Simulation summary

LC-ωPBE-D3(BJ)/SMD//B3LYP-D4 predicts that the aqueous cleavage of the Mo-O bond of MoO2(OH)-OMoO2OH (a cluster model of MoO3) by H2PO4⁻ (3 further explicit waters, etchant at 1 mol/L, a path on which the metal first binds the new group) (remark: this method missed its lab check; the change with temperature is unreliable; the vibrations don't confirm a saddle; the metal has fewer neighbors than in many solids, so may react far more easily than its film; the metal may hold too few waters; ωB97M-V's barriers on metals are below measured ones; forms with a further bridge, which can be much lower, were left out) has a common logarithm of the transition-state theory (TST) rate per bond per second in 1 molar etchant at 80 °C of 7.9 and a common logarithm of the transition-state theory (TST) rate per bond per second in 1 molar etchant at 160 °C of 8.8.
harmonic transition-state theory on r²SCAN+rVV10//rev-vdW-DF2 gives the reaction Al(CH3)(Cp)* → Al(Cp)* + CH3* on Al-terminated θ-CuAl2(001) (remark: the same calculation in rev-vdW-DF2 missed its lab check on barriers; a bond is so stretched that an adsorbate may be little more than its pieces; the barrier may be far too high, as the path may not begin at the reactant's lowest pose; the path may not begin at the reactant's pose) a log10(k_1/s⁻¹), forward step, T = 200 °C of 8.2, a log10(k_1/s⁻¹), forward step, T = 300 °C of 9.2 and a log10(k_1/s⁻¹), forward step, T = 400 °C of 9.9.